Calculated properties

crystal	space group	theory	computed band gap [eV]
Ga2CuPS2	No. 119	r2SCAN	0.8